Q: What does HISS give for S on C's site next to interstitial C in 4H-SiC [P63mc] (on the hexagonal site of C, net spin 0 μB at charge +2 and 1 μB at charge +1) (remark: it has rearranged away from the named sites; the pair isn't bound at some charges)?
A: The ΔQ (+2/+1) is 3.55 amu^½ Å and the max. atomic displacement, +2/+1 is 0.43 Å.

Task: estimate the HISS result for Zn_Al in α-Al₂O₃ (net spin 1 μB at charge 0 and 0 μB at charge -1).
Answer: ΔQ (0/-1) 1.64 amu^½ Å and max. atomic displacement, 0/-1 0.16 Å

Q: What does HSE give for the (V_O–V_O) defect complex in HfZrO₄ [Pc, No. 7] (on the O site with 2 Hf + 2 Zr neighbours at a mean 2.19 Å and the O site with 2 Hf + 2 Zr neighbours at a mean 2.19 Å, net spin 1 μB at charge -1 and 0 μB at charge -2, in a metastable form at charge -2) (remark: one charge is never the lowest (negative U))?
A: The ΔQ (-1/-2) is 2.37 amu^½ Å and the max. atomic displacement, -1/-2 is 0.16 Å.

Task: estimate the r²SCAN result for the (Sn_Si–Cuᵢ) defect complex in diamond cubic Si (net spin 0 μB at charge +1 and 1 μB at charge 0) (remark: depends on the cell's size).
Answer: ΔQ (+1/0) 0.26 amu^½ Å and max. atomic displacement, +1/0 0.01 Å

Q: What does HSE give for the (N_O–V_O) defect complex in c-In₂O₃ (net spin 1 μB at charge +2 and 0 μB at charge +1, in a metastable form at charge +2) (remark: one charge is never the lowest (negative U))?
A: The ΔQ (+2/+1) is 3.29 amu^½ Å and the max. atomic displacement, +2/+1 is 0.28 Å.

Task: estimate the HSE result for interstitial Ga in zinc-blende GaP [F-43m] (net spin 0 μB at charge +3 and 1 μB at charge +2).
Answer: ΔQ (+3/+2) 1.02 amu^½ Å and max. atomic displacement, +3/+2 0.05 Å

Task: estimate the DD-r2SCAN result for Oᵢ in orthorhombic HfO₂ [Pca2₁, No. 29] (net spin 0 μB at charge 0 and 1 μB at charge -1) (remark: one charge is never the lowest (negative U)).
Answer: ΔQ (0/-1) 4.14 amu^½ Å and max. atomic displacement, 0/-1 0.42 Å

Task: estimate the DD-r2SCAN result for As_N in wurtzite AlN [P6₃mc, No. 186] (net spin 2 μB at charge +2 and 1 μB at charge +1) (remark: the spin is unsure).
Answer: ΔQ (+2/+1) 1.55 amu^½ Å and max. atomic displacement, +2/+1 0.13 Å

Q: What does HSE give for Ca on Sn's site in rutile SnO2 [P42/mnm] (net spin 3 μB at charge +1 and 2 μB at charge 0) (remark: the spin is unsure)?
A: The ΔQ (+1/0) is 2.99 amu^½ Å and the max. atomic displacement, +1/0 is 0.16 Å.

Q: What does HISS give for Na_C in cubic C [Fd-3m, No. 227] (net spin 2 μB at charge -1 and 1 μB at charge -2) (remark: the spin is unsure)?
A: The ΔQ (-1/-2) is 0.98 amu^½ Å and the max. atomic displacement, -1/-2 is 0.17 Å.

Q: What does r²SCAN give for the (C_Si–F_O) defect complex in alpha-quartz SiO₂ (net spin 1 μB at charge 0 and 0 μB at charge -1, in a metastable form at charge -1) (remark: it has rearranged away from the named sites)?
A: The ΔQ (0/-1) is 2.48 amu^½ Å and the max. atomic displacement, 0/-1 is 0.27 Å.

Q: What does HISS give for Bi on Y's site in cubic Y2O3 [Ia-3] (on the Y site with 6 O neighbours at a mean 2.28 Å, net spin 0 μB at charge +2 and 1 μB at charge +1) (remark: one charge is never the lowest (negative U))?
A: The ΔQ (+2/+1) is 1.72 amu^½ Å and the max. atomic displacement, +2/+1 is 0.15 Å.